* C-type Y2O3, zirconium incorporated on the yttrium sublattice, in its lowest form at each charge: HSE (remark: not checked against measurements) ΔEf (q = +1, EF = E_VBM) at a hydrostatic volume change ΔV/V0 = -1.5% -103 meV, ΔEf (q = +1, EF = E_VBM) at a hydrostatic volume change ΔV/V0 = +1.5% 100 meV, strain-induced change in formation energy of the defect in charge state +1 with the Fermi level at the valence band maximum, most favourable orientation, (001) biaxial strain of -2% -110 meV, strain-induced change in formation energy of the defect in charge state +1 with the Fermi level at the valence band maximum, most favourable orientation, (001) biaxial strain of +2% 188 meV, change in defect formation energy at -1% strain under uniaxial stress along [110] for charge state +1, most favorable orientation, Fermi level at the VBM -35 meV, change in defect formation energy at +1% strain under uniaxial stress along [110] for charge state +1, most favorable orientation, Fermi level at the VBM 21 meV